{"compound": "bare tetragonal SrTiO3(001), SrO-ended", "system": "ordered monolayer of the phosphonic acid C4H11O3P (R-PO(OH)2 → RPO3H* + H*, R = butyl, H* on a surface anion), Γ = 4.95 molecules nm⁻², 3/cell", "method": "rev-vdW-DF2", "remark": "this kind of calculation missed its lab check", "SAM thickness (uncoated surface's top atom to molecules' top atom, H atoms excluded) [angstrom]": 8.0}
{"compound": "InGaZnO4 in the amorphous state", "system": "O atom (bonded to 2 In, 1 Ga and 1 Zn; 2.89 Å from the defect) at interstitial H (charge -1; as H on metal; nearest metals Zn at 1.6 Å, In at 1.9 Å, Zn at 2.5 Å, Ga at 3.5 Å and Ga at 3.5 Å)", "method": "r2SCAN", "remark": "such values missed their lab check; a learned potential made the glass; usually not the lowest form at this charge", "NQCC C_Q for ¹⁷O [MHz]": 2.76, "electric field gradient asymmetry parameter": 0.05}
{"compound": "one Ag interstitial in carbon-doped oxide (SiCOH) with a methyl-to-Si ratio of 1/3", "system": "q = +1, cell-to-cell mean", "method": "DD-PBE0 on r²SCAN geometries", "remark": "not checked against measurements; the glass is a bond-switching model", "migration barrier over 10 Å from the lowest-energy site [eV]": 0.48}
{"compound": "hafnon (hafnium(IV) silicate)", "system": "Si vacancy, charge +2, spin 2, about Cs symmetry, nucleus: O with 1 Si at 1.65 Å and 2 Hf at 2.15 to 2.25 Å, 2.59 Å from the atom with the most spin", "method": "r²SCAN on HSE06 geometries", "remark": "a lower, rearranged state exists; the state is in doubt", "quadrupolar coupling constant χ of oxygen-17 [MHz]": -2.27, "spin density integrated over the atom's Voronoi cell [electrons]": 0.239}
{"compound": "an extra C atom in amorphous MoN", "system": "in one cell, at the most stable site, with nearby atoms Mo 2.06, Mo 2.12, Mo 2.16, Mo 2.18, Mo 2.22, Mo 2.31 Å away", "method": "r2SCAN", "remark": "a most stable site has a host atom moved to another place, and a lower one may have been missed; a learned potential made the glass", "AIM charge of C [e]": -1.41, "approximate volume change per added C atom [Å³]": 1.8, "largest shift in a host atom's position (one nitrogen atom) [angstrom]": 2.25}
{"compound": "Mo(110), with half a layer of O in threefold hollows (2×1)", "system": "one impact of a neutral 25 eV Ar atom, incident along the normal, aimed at a point 0.1 Å from the highest atom, which is O, on a line that passes 0.10 Å from O 1.1 Å above the top and 1.65 Å from Mo at the top, slab at 0 K, depths below the host's highest atom, negative above it", "method": "r²SCAN molecular dynamics", "remark": "one trajectory, not a mean", "ΔE_pot at 1.2 fs [eV]": -0.01, "ΔE_pot at 7.1 fs [eV]": 0.12, "ΔE_pot at 13.1 fs [eV]": 1.69, "ΔE_pot at 19.6 fs [eV]": 8.13, "ΔE_pot at 24.6 fs [eV]": 11.50, "ΔE_pot at 32.8 fs [eV]": 7.61}
{"compound": "TaN(001)/monoclinic HfO2(001)/TaN(001)", "system": "Ta atom (bonded to 1 O at 2.02 Å and 5 N at 2.06 to 2.22 Å; bonded to the added O; 2.3 Å into the electrode from the electrode's outer plane) at interstitial O (3.4 Å into the electrode from the electrode's outer plane) in a stack", "method": "LAK ΔSCF on r²SCAN geometries", "remark": "atoms' shifts narrowly missed their lab check; one small model of the interface; the stack has a lower, rebuilt form; includes a wider rearrangement of the stack", "Ta 4f chemical shift with respect to TaF5 vapour (solid's binding energy from the Fermi level, vapour's from the vacuum level) [eV]": -11.31, "Ta 4f core-level shift relative to the mean binding energy inside the defect-free electrode [eV]": 0.56}
{"compound": "hafnium zirconate (HfZrO4)", "space_group": "Pc, monoclinic", "system": "Al–Ta defect pair (Al_Hf–Ta_Hf), polar orthorhombic phase, Hf and Zr in alternate (001) planes, charge 0, atom: Al with 6 O at 1.89 to 2.14 Å, part of the defect", "method": "HSE06 ΔSCF on r²SCAN geometries", "remark": "such values missed their lab check, which had only other elements", "Al 2p BE shift referenced to the aluminum-on-hafnium defect with charge -1 [eV]": 0.04}
{"compound": "Ir_i in amorphous In2O3", "system": "EF at midgap", "method": "PBEsol on r²SCAN geometries", "remark": "not checked against measurements; a learned potential made the glass; no lower charge was tried; the cell was lower at charge 0, +1, +2 and +3, which isn't counted", "energetically favored charge state [e]": -1}
{"compound": "splitting of Pt(CH3)(CO)2* into co-products Pt(CH3)(CO)* and CO* on the (111) face of platinum", "method": "optB88-vdW//rev-vdW-DF2", "remark": "this method puts whole depositions too far uphill; a ligand is bound by another atom than usual", "energy of reaction with all species adsorbed separately [eV]": -0.30}
{"compound": "monoclinic hafnium(IV) oxide", "system": "substitutional Rh impurity at the Hf site, charge -2, spin 1/2, about C1 symmetry, nucleus: O with 3 Hf at 2.10 to 2.21 Å and 1 Rh at 2.18 Å, 2.18 Å from the atom with the most spin", "method": "r²SCAN on HSE06 geometries", "remark": "in a test radical the isotropic part was over 25% off the all-electron value", "a_iso(¹⁷O) [MHz]": -18.6, "¹⁷O anisotropic HFCC A_aniso (A∥ = A_iso + 2A_aniso) [MHz]": -1.90}
{"compound": "conversion of adsorbed CHCCHO and adsorbed oxygen into adsorbed CHCCO and adsorbed OH on Rh(100)", "method": "harmonic transition-state theory on RPBE//rev-vdW-DF2", "log10(kf/s⁻¹) at 200 °C, per site at unit coverages": 6.1, "log10(kf/s⁻¹) at 300 °C, per site at unit coverages": 7.4, "log10(kf/s⁻¹) at 400 °C, per site at unit coverages": 8.4, "common logarithm of the rate constant of the back reaction in s⁻¹ per site, at 300 °C and unit coverages": 2.8}
{"compound": "near-interface V_In at the cation-terminated In0.5Ga0.5As(001)/Al2O3 interface", "system": "cation-terminated In0.5Ga0.5As(001)/Al2O3, lower face, interface 2, 0.3 Å inside the In0.5Ga0.5As, 2 As + 3 O site coordination", "method": "HSE06", "remark": "one site in one model", "total spin magnetization in charge state -3 [μ_B]": 0.00, "shortest O–O internuclear distance across the vacancy with defect charge q = -3 [angstrom]": 3.01}
{"compound": "the reaction SiH3CH3* → CH3* + SiH3* on Ru/Si-terminated CsCl-type RuSi(110) precovered with 7.2 Cl per nm²", "system": "0.97 nm² cell", "method": "harmonic transition-state theory on RPBE//rev-vdW-DF2", "remark": "the layer rearranges into a higher form than its reference, and a lower one may exist; the barrier may be too high, as the path starts above the reactants' lowest state; the surface itself rearranges; the reactant is unbound in this method, so this means little", "base-10 logarithm of the forward reaction rate constant in s⁻¹ at 200 °C": -5.6, "base-10 logarithm of the forward reaction rate constant in s⁻¹ at 300 °C": -2.4, "base-10 logarithm of the forward reaction rate constant in s⁻¹ at 400 °C": -0.2}
{"compound": "nucleophilic cleavage by F⁻ of the Si–N bond in the SiF3-N(SiH3)2 cluster model of Si3N4 in aqueous media", "system": "6 extra explicit H2O, [etchant] = 1 M, associative pathway", "method": "r²SCAN-D4/SMD//B3LYP-D4", "remark": "this method missed its lab check", "Gibbs energy change ΔG for forming the prereaction complex from the separated reactants at 25 °C [kJ/mol]": 14.4, "relative Gibbs energy of intermediate 1 (adduct, 25 °C, separated reactants = 0) [kJ/mol]": -35.0, "Gibbs free energy of TS2 (Si–O bond formation) relative to the separated reactants at 25 °C [kJ/mol]": -11.0, "ΔG(separated reactants → adduct Int2) at 25 °C [kJ/mol]": -27.8, "ΔG(TS3, 2 H transfers) vs. separated reactants at 25 °C [kJ/mol]": -0.3, "relative free energy ΔG of the adduct INT3 at 25 °C with the separated reactants as reference [kJ/mol]": -36.0}
{"compound": "Si(100)-(2×1), with one F on each dimer atom", "system": "one impact of a neutral 25 eV Ne atom, incident along the normal, on a line that passes 1.31 Å from Si 2.5 Å below the top and 0.63 Å from Si 3.9 Å below the top, slab at 0 K, at the moment of the greatest force on the projectile", "method": "r²SCAN molecular dynamics", "remark": "one trajectory, not a mean", "F_projectile [eV/Å]": 29.7, "projectile–nearest Si distance [angstrom]": 1.30, "signed depth of the projectile from the uppermost host atom (positive downward) [angstrom]": 2.77, "instantaneous projectile kinetic energy [eV]": 4.32}
{"compound": "zinc-blende InP", "space_group": "F-43m", "system": "Be on In's site next to O on P's site, charge +2, Cs symmetry, local vibrational mode: the 4th highest of 8 found about its light atoms", "method": "r2SCAN", "vibrational frequency in the harmonic approximation [1/cm]": 389, "harmonic frequency ω with the defect oxygen atom labeled as ¹⁸O instead of ¹⁶O [1/cm]": 386}
{"compound": "CCHCHC* → CHCHC* + C* on O-precovered Ru(0001) (9.8 O/nm²)", "system": "surface cell area 1.02 nm²", "method": "harmonic transition-state theory on r²SCAN+rVV10//rev-vdW-DF2", "remark": "the same calculation in rev-vdW-DF2 missed its lab check on clean surfaces' barriers; the barrier may be too high, as the path starts above the reactants' lowest state", "base-10 logarithm of the forward reaction rate constant in s⁻¹ at 200 °C": -9.8, "base-10 logarithm of the forward reaction rate constant in s⁻¹ at 300 °C": -5.9, "base-10 logarithm of the forward reaction rate constant in s⁻¹ at 400 °C": -3.1, "common logarithm of the rate constant of the back reaction in s⁻¹ per site, at 300 °C and unit coverages": 4.2}
{"compound": "splitting of surface-bound AlI3 into surface-bound AlI2 and I on the Al/Ir-terminated (110) face of IrAl already carrying 7.8 adsorbed chlorine atoms per square nanometer", "system": "surface cell area 1.02 nm²", "method": "harmonic transition-state theory on optB88-vdW//rev-vdW-DF2", "remark": "the same calculation in rev-vdW-DF2 missed its lab check on clean surfaces' barriers; the barrier may be too high, as the path starts above the reactants' lowest state; any barrier to entering the layer is left out; the saddle is mainly another motion than the bond's breaking; may be too fast, as any rise to the separated fragments isn't counted", "decadic logarithm of the reactive sticking coefficient at 300 °C in the absence of blocking by the layer": -4.0}
{"compound": "the reaction SiFCH3* → CH3* + SiF* on Si-terminated Mo5Si3(110)", "method": "optB88-vdW//rev-vdW-DF2", "remark": "not checked against measurements", "energy of reaction with all species adsorbed separately [eV]": 0.41}
{"compound": "aqueous GeF3-H + F⁻ reaction (Ge–H scission)", "system": "3 extra explicit H2O, [etchant] = 1 M, associative pathway", "method": "ωB97M-V/C-PCM//B3LYP-D4", "remark": "this method missed its lab check; the change with temperature is unreliable; ωB97M-V's barriers for Ge and SiGe are far above those from measured etch rates", "log10 of the per-bond transition state theory rate in s⁻¹ at 80 °C in 1 M etchant": -2.0}
{"compound": "Rh_i in amorphous Al3O3N", "system": "q = +3, ensemble mean over amorphous models, lowest-energy site in each", "method": "r2SCAN", "remark": "a learned potential made the glass", "atoms-in-molecules (AIM) charge on Rh [e]": 0.94, "total spin moment of the cell [μ_B]": 0.0}
{"compound": "Ga2O3 in the amorphous state", "system": "O atom (bonded to 3 Ga; 3.59 Å from the defect) at an O vacancy holding one H (charge +1; as H on metal; the missing O was bonded to 3 Ga; nearest metals Ga at 1.7 Å, Ga at 2.1 Å, Ga at 2.3 Å, Ga at 3.3 Å and Ga at 3.3 Å)", "method": "r2SCAN", "remark": "such values missed their lab check; a learned potential made the glass", "NQCC C_Q for ¹⁷O [MHz]": 5.76, "electric field gradient asymmetry parameter": 0.29}
{"compound": "polar orthorhombic (Pca21) Hf0.5Zr0.5O2 with Ce on 12.5% of the cation sites", "system": "(111) film at +2% biaxial strain, one quasi-random Hf14Zr14Ce4O64 cell, uniform polarization reversal with oxygen crossing the cation planes, through Pbcm", "method": "HSE06 on r²SCAN+rVV10 geometries", "theoretical energy gap (at the transition state) [eV]": 3.69}